DFT results

Crystal, Case, Theory, Remark, Shortest bond length C-H [Å], Longest bond length C-H [Å], Bond length C-N [Å], Height above the adsorbate-free surface's top heavy atom [Å]
α-cristobalite SiO2(101) surface with 4.9 single silanol groups per nm², "C atom (in C8H26N4Zr; bonded to 3 H and N; one of 8 alike) of reacted Zr(NMe2)4 (turned into C8H26N4Zr (with H2 from the slab, on O)), θ = 0.61 nm⁻²", r²SCAN+rVV10, other products may be lower, 1.09, 1.10, 1.45, 2.8